Computed values

r2SCAN+rVV10 predicts that a normal Ge-Ge bond near the interface between nitrided GeO2 and Ge(001) (1.1 Å into the Ge from interface 2, total charge 0, reaction: among the atoms of Ge-Ge + NH3, a step that breaks Ge-N, Ge-Ge and N-H and forms Ge-H, Ge-H, Ge-O and Ge-N) (remark: one path at one site in one model; a more direct path may be much lower; an end point may not be fully relaxed; more than one step, with one saddle converged; not checked against measurements) has a ΔE_TS vs. neutral site + NH3(g) of 1.92 eV.